crystal	case	theory	Bader charge of Ru (ground state) [e]	Bader charge of Ru (with the core hole, counting its charge) [e]
Ru(0001), with a quarter layer of O in hcp hollows (2×2)	surface Ru atom (bonded to H and 9 Ru; 1.2 Å below the adsorbate-free surface's top heavy atom) beside intact adsorbed SiMe3(NMe2), coverage 0.99 per nm²	r²SCAN on r²SCAN+rVV10 geometries	0.03	-0.25